Ag2Te2S in C2/m, (0 1 0)-oriented surface, 8.5 Å film by vdW-DF2 (remark: doubtful: it includes the strain energy of another functional's geometry) → surface energy 0.28 J/m²
BaPbOsO6 in P312 by HSEsol → theoretical widest gap near the Fermi level 0.930 eV, theoretical gap between filled and empty levels 0.930 eV
VPd5 in Cmmm, (1 0 0)-oriented surface, 5.8 Å film by optPBE-vdW → net magnetic moment 0.20 μB per atom
Ti9Fe2Au16 in C2/m, far pair by DFT-r2SCAN → density of states within about 0.4 eV of the Fermi level 0.425 states/eV per atom
Ta4VC5 in I4/mmm, N substituting for C (next to 6 Ta), 1 in 25 by DFT-r2SCAN (remark: doubtful: the cells may differ in a second way, such as a distortion that only some of them made, so their differences needn't come from the stated change) → mean distance from the doped site to its 6 nearest neighbours 2.290 Å
Zr2VSe6, neutral V-on-Zr antisite in a sheet, 36-atom cell by r2SCAN+D3(BJ)-ATM → work function 5.96 eV
MnGeTe3 in R-3, sheet, 1 layer by PBEsol+DMFT → largest lasting moment of a d shell in the paramagnet 3.958 μB, largest instantaneous moment of a d shell 4.060 μB
La2IrRhB2N2 in P-4m2, (0 0 1)-oriented surface, 22.5 Å film by DFT-HSE06 → density of states within about 0.2 eV of the Fermi level 0.170 states/eV per atom
ThCd2 in P6/mmm, (11-20)-oriented surface, 10.0 Å film by r2SCAN+D3(BJ)-ATM (remark: doubtful) → density of states within about 0.2 eV of the Fermi level 0.797 states/eV per atom
Ti2CrSi2 in P4/mbm by SevenNet-0 (machine-learned potential) → shear modulus (Hill average) 57.56 GPa, Young's modulus (Hill average) 155.0 GPa, elastic constant C11 241.3 GPa, elastic constant C12 128.2 GPa, elastic constant C13 146.8 GPa, elastic constant C33 191.2 GPa
Zr3CoGe2 in Pnma, (0 0 1)-oriented surface, 10.4 Å film by DFT-HSE06 → theoretical band gap 0.00 eV
Ti3Co2Al3 in P-62m, (10-10) surface, 5.8 Å film by DFT-PBEsol → surface energy 2.53 J/m²